Calculated properties

Q: What does DFT (r2SCAN) give for TlNiPaS3 [Cmcm]?
A: The distance to the next valence band is 0.00 eV.

Task: estimate the DFT (r2SCAN) result for CaFe2O4-type SrY$_{2}$O$_{4}$.
Answer: distance to the next valence band 0.00 eV

Task: estimate the r2SCAN+rVV10 result for Rb$_{2}$ErInI$_{6}$ [No. 148].
Answer: distance to the next valence band 0.80 eV

Q: What does r2SCAN+rVV10 give for BaPaTaS$_{6}$ [No. 163]?
A: The distance to the next valence band is 0.00 eV.

Task: estimate the r2SCAN+rVV10 result for Cs4AlSbCl12 [P4/mmm].
Answer: distance to the next valence band 0.04 eV

Q: What does r2SCAN+rVV10 give for Na$_{6}$SnCl$_{8}$ [No. 225]?
A: The distance to the next valence band is 2.01 eV.

Q: What does DFT (r2SCAN) give for Cs2SiO2(OH)2 [P-1]?
A: The distance to the next valence band is 0.02 eV.

Task: estimate the r2SCAN+rVV10 result for C$_{3}$H$_{14}$N$_{2}$O$_{11}$S$_{2}$U [No. 13].
Answer: distance to the next valence band 0.00 eV

Task: estimate the DFT (r2SCAN) result for TlSmMo2O8 [P4/nnc].
Answer: distance to the next valence band 0.00 eV

Q: What does DFT (r2SCAN) give for KSbTeO$_{6}$ [No. 149]?
A: The distance to the next valence band is 0.02 eV.

Task: estimate the DFT (r2SCAN) result for Ca$_{2}$GeAs$_{2}$ [No. 14].
Answer: distance to the next valence band 0.00 eV

Q: What does r2SCAN+rVV10 give for C$_{18}$H$_{24}$N$_{2}$O$_{10}$S$_{2}$ [No. 2]?
A: The distance to the next valence band is 0.51 eV.

Task: estimate the DFT (r2SCAN) result for Tl$_{3}$BiPa$_{2}$O$_{9}$ [No. 164].
Answer: distance to the next valence band 0.43 eV

Q: What does r2SCAN+rVV10 give for BaAgBiSe$_{3}$ [No. 11]?
A: The distance to the next valence band is 0.21 eV.

Q: What does DFT (r2SCAN) give for Sm2O2Se [P-3m1]?
A: The distance to the next valence band is 0.00 eV.

Task: estimate the r2SCAN+rVV10 result for Rb$_{4}$CuAgP$_{2}$ [No. 12].
Answer: distance to the next valence band 0.32 eV

Task: estimate the DFT (r2SCAN) result for SrCuSeF [No. 129].
Answer: distance to the next valence band 0.00 eV

Q: What does DFT (r2SCAN) give for BaGa$_{2}$TeO$_{6}$ [No. 15]?
A: The distance to the next valence band is 0.17 eV.

Task: estimate the r2SCAN+rVV10 result for DyCo(CN)$_{6}$·4H$_{2}$O [No. 63].
Answer: distance to the next valence band 0.00 eV

Task: estimate the DFT (r2SCAN) result for K$_{2}$Tl$_{4}$O$_{7}$ [No. 162].
Answer: distance to the next valence band 0.00 eV

Task: estimate the DFT (r2SCAN) result for AgRhS$_{2}$ [No. 194].
Answer: distance to the next valence band 0.00 eV

Task: estimate the r2SCAN+rVV10 result for Li$_{2}$HfCl$_{6}$ [No. 163].
Answer: distance to the next valence band 0.09 eV

Q: What does r2SCAN+rVV10 give for Ba$_{3}$P$_{2}$O$_{2}$S$_{6}$ [No. 164]?
A: The distance to the next valence band is 0.28 eV.

Q: What does r2SCAN+rVV10 give for In$_{3}$PS$_{3}$ [No. 31]?
A: The distance to the next valence band is 0.03 eV.